DFT results

unsaturated bond on a Si atom bonded to three other Si atoms, close to the interface of Al2O3 on Si(001), 0.5 Å into the Si from interface 2, the lower (001) face of Si against Al2O3, total charge 0, reaction: among the atoms of Si• + HCl, a step that breaks O-H by LC-ωPBE (remark: one path at one site in one model; an end point may not be fully relaxed; the path dips below its end; not checked against measurements) => FS energy referenced to the separated reactants, neutral dangling bond and gas-phase HCl 0.41 eV